- WGeSi(100) [No. 65], 9.2 Å slab: DFT (PBEsol) work function Φ 4.5 eV
- HfO2, (100) surface slab, approx. thickness 7 Å, Se instead of the outermost O: optB88-vdW (remark: doubtful) work function Φ 4.0 eV
- HfTe2, antimony substitutional on tellurium in a sheet, 1 out of 24: DFT (PBE) work function Φ 4.9 eV
- FeSi-type RuGe(001), 7.2 Å slab: BLYP work function Φ 4.3 eV
- α-AgF2 [Pbca], sheet, 2 layers: rev-vdW-DF2 work function Φ 7.1 eV
- FeNi3(100) [No. 59], 8.1 Å slab: DFT (PBE) work function Φ 5.0 eV
- ZrAgGe [I4/mmm], (001) surface, 14.3 Å film: DFT (PBE) work function Φ 3.5 eV
- ReSb4 [P-1], (010) surface, 19.4 Å film: DFT (PBEsol) work function Φ 4.5 eV
- fluorite-type CoSi2(111) [No. 225], 18.6 Å slab: DFT (PBE) work function Φ 5.1 eV; vs expt.: CoSi2 (Fm-3m): work function = 4.4 eV
- AgFeAs [P4/nmm], (001) surface, 18.3 Å film: DFT (LDA) (remark: doubtful) work function Φ 3.9 eV
- epsilon-Ti2N [P42/mnm], (100) surface, 12.4 Å film: DFT (PBE) work function Φ 3.3 eV
- Pd2RhIr(010) [No. 12], 4.1 Å slab: DFT (LDA) work function Φ 4.8 eV
- zinc-blende NbN(110), 11.8 Å slab: DFT (PBE) work function Φ 4.3 eV; vs expt.: NbN (phase not stated): work function = 3.92 eV
- SrSi2, (001) surface slab, approx. thickness 8 Å, Pb instead of the outermost Si: AM05 work function Φ 3.3 eV
- hexagonal NbSi2(0001), 8.8 Å slab: DFT (PBE) work function Φ 4.0 eV; vs expt.: NbSi2 (P6222): work function = 4.2 eV
- FeSi-type BeAu(001), 11.6 Å slab: DFT (PBEsol) work function Φ 4.8 eV
- TaGe2 [P6222], (0001) surface, 13.6 Å film: DFT (PBE) work function Φ 4.4 eV
- ordered Sb2S1.5Te1.5, tin substitutional on antimony (next to 1 S) in a sheet, 1 out of 8: PW91 (remark: doubtful) work function Φ 5.6 eV
- ScYN2(110) [No. 123], 9.4 Å slab: DFT (PBEsol) work function Φ 3.2 eV
- WMo [Cmmm], (010) surface, 8.9 Å film: DFT (PBEsol) work function Φ 4.9 eV
- ordered Ta0.5Nb0.5N(100) [No. 44], 8.9 Å slab: DFT (PBE) work function Φ 4.3 eV
- Si5C(100) [No. 44], 5.3 Å slab: SCAN work function Φ 5.2 eV
- PtHfS2Te2 [No. 6], 2D form, 1L: PBE+D3(BJ) (remark: doubtful) work function Φ 4.5 eV
- B11 AgZr(110), 9.7 Å slab: DFT (LDA) work function Φ 4.4 eV
- Y2ClF, 2D form: hybrid DFT (HSE06) (remark: doubtful: this k-mesh is coarse for a metal) work function Φ 3.8 eV
- 1T-TiSe2 [No. 164], 2D form, 3 monolayers: DFT (LDA) work function Φ 5.6 eV
- TiSiGe(110) [No. 22], 6.3 Å slab: DFT (PBEsol) work function Φ 4.7 eV
- Pb2W(0001) [No. 180], 10.2 Å slab: DFT (LDA) work function Φ 4.3 eV
- LaBi2 [Cmce], (110) surface, 9.2 Å film: vdW-DF-cx work function Φ 3.1 eV
- NiFeB2(010) [No. 31], 10.4 Å slab: DFT (PBE) (remark: doubtful) work function Φ 4.4 eV
- CuCo(001) [No. 10], 6.1 Å slab: WC work function Φ 5.0 eV
- MoSeTe [No. 11], 2D form, 1L: DFT (LDA) work function Φ 4.9 eV